Simulation summary

crystal & space group & system & method & remark & result \\
\hline
WMo$_3$Se$_4$Te$_4$ & Pm & - & rev-vdW-DF2 & - & shortest distance from W to its first shell of neighbours 2.546 Å; longest distance from W to its first shell of neighbours 2.730 Å \\
monoclinic Sr$_2$ZnWO$_6$ & - & - & GGA-PBE & - & shortest distance from W to its first shell of neighbours 1.936 Å; longest distance from W to its first shell of neighbours 1.938 Å \\
ordered WS$_{1.25}$Te$_{0.75}$ & Cm & - & PBE+D3(BJ) & - & shortest distance from W to its first shell of neighbours 2.391 Å; longest distance from W to its first shell of neighbours 2.732 Å \\
TaWMo$_2$ & P2/m & - & GGA-PBE & - & shortest distance from W to its first shell of neighbours 2.756 Å; longest distance from W to its first shell of neighbours 2.786 Å \\
TiWO$_5$ & Pm & - & GGA-PBEsol & - & shortest distance from W to its first shell of neighbours 1.776 Å; longest distance from W to its first shell of neighbours 2.120 Å \\
Nb4W3Mo & Pm & - & r²SCAN & - & shortest distance from W to its first shell of neighbours 2.759 Å; longest distance from W to its first shell of neighbours 2.819 Å \\
W$_2$Nb$_2$Se$_7$Te & Pm & - & r²SCAN+D3(BJ) & - & shortest distance from W to its first shell of neighbours 2.521 Å; longest distance from W to its first shell of neighbours 2.727 Å \\
ZnWO4 & P2/c & - & GGA-PBE & - & shortest distance from W to its first shell of neighbours 1.813 Å; longest distance from W to its first shell of neighbours 2.152 Å \\
CuGaW2O8 & C2/c & - & r²SCAN & - & shortest distance from W to its first shell of neighbours 1.811 Å; longest distance from W to its first shell of neighbours 2.183 Å \\
WMoO6 & P4cc & -1.5% biaxial strain in the (100) plane, other dimensions held & GGA-PBEsol & doubtful & shortest distance from W to its first shell of neighbours 1.755 Å \\
TaMo$_2$WAs$_6$ & Cm & - & GGA-PBEsol & - & shortest distance from W to its first shell of neighbours 2.514 Å; longest distance from W to its first shell of neighbours 2.561 Å \\
WReSe$_4$ & P2$_1$/m & - & PBE+D3(BJ) & - & shortest distance from W to its first shell of neighbours 2.520 Å; longest distance from W to its first shell of neighbours 2.790 Å \\
NbWMoS$_6$ & Cm & - & PBE+D3(BJ) & - & shortest distance from W to its first shell of neighbours 2.392 Å; longest distance from W to its first shell of neighbours 2.416 Å \\
WMoS$_3$Se & Cm & - & r²SCAN+D3(BJ) & - & shortest distance from W to its first shell of neighbours 2.397 Å; longest distance from W to its first shell of neighbours 2.524 Å \\
TaW$_5$Mo$_2$ & Pm & - & GGA-PBEsol & - & shortest distance from W to its first shell of neighbours 2.703 Å; longest distance from W to its first shell of neighbours 2.777 Å \\
Ta$_2$WMoS$_8$ & Cm & - & r²SCAN+D3(BJ) & - & shortest distance from W to its first shell of neighbours 2.412 Å; longest distance from W to its first shell of neighbours 2.420 Å \\
AgInW$_2$O$_8$ & P2/c & - & r²SCAN & - & shortest distance from W to its first shell of neighbours 1.745 Å; longest distance from W to its first shell of neighbours 2.210 Å \\
WVO$_4$ & P2$_1$/c & - & GGA-PBE & - & shortest distance from W to its first shell of neighbours 1.950 Å; longest distance from W to its first shell of neighbours 1.985 Å \\
Cr$_2$WMoN$_4$ & Cm & - & GGA-PBE & - & shortest distance from W to its first shell of neighbours 2.075 Å; longest distance from W to its first shell of neighbours 2.148 Å \\
SnWO$_5$ & Pm & +1.8% shear, axes [100] and [010] & GGA-PBE & - & shortest distance from W to its first shell of neighbours 1.809 Å; longest distance from W to its first shell of neighbours 2.074 Å \\
WMo3S4Te4 & Pm & - & r²SCAN+D3(BJ) & - & shortest distance from W to its first shell of neighbours 2.383 Å; longest distance from W to its first shell of neighbours 2.822 Å \\
W3Mo2 & C2/m & - & r²SCAN & - & shortest distance from W to its first shell of neighbours 2.739 Å; longest distance from W to its first shell of neighbours 2.744 Å \\
Ta$_3$WSi$_2$ & C2 & - & r²SCAN & - & shortest distance from W to its first shell of neighbours 2.562 Å; longest distance from W to its first shell of neighbours 3.309 Å \\
TaW2SnSe3S5 & P3m1 & +2.4% biaxial strain in the (0001) plane, other dimensions held & PBE+D3(BJ) & - & shortest distance from W to its first shell of neighbours 2.454 Å; longest distance from W to its first shell of neighbours 2.568 Å \\
Re$_2$WTiTe$_8$ & Pm & - & PBE+D3(BJ) & - & shortest distance from W to its first shell of neighbours 2.689 Å; longest distance from W to its first shell of neighbours 2.895 Å \\
W3Mo & P2/m & - & GGA-PBE & - & shortest distance from W to its first shell of neighbours 2.746 Å; longest distance from W to its first shell of neighbours 2.760 Å \\
HfWO$_5$ & C2 & - & r²SCAN & - & shortest distance from W to its first shell of neighbours 1.782 Å; longest distance from W to its first shell of neighbours 2.135 Å \\
Nb$_{2}$TiWO$_{8}$ & Pm, no. 6 & - & GGA-PBEsol & - & shortest distance from W to its first shell of neighbours 1.952 Å; longest distance from W to its first shell of neighbours 2.046 Å \\
HfWN & Cm & - & GGA-PBE & - & shortest distance from W to its first shell of neighbours 2.099 Å; longest distance from W to its first shell of neighbours 2.201 Å \\
W2Mo2S3Te5 & Pm & - & r²SCAN+D3(BJ) & - & shortest distance from W to its first shell of neighbours 2.390 Å; longest distance from W to its first shell of neighbours 2.725 Å \\
TaWSSe$_3$ & Pm & - & r²SCAN+D3(BJ) & - & shortest distance from W to its first shell of neighbours 2.420 Å; longest distance from W to its first shell of neighbours 2.555 Å \\
Ta$_4$WTiC$_6$ & C2/m & - & r²SCAN & - & shortest distance from W to its first shell of neighbours 2.210 Å; longest distance from W to its first shell of neighbours 2.245 Å \\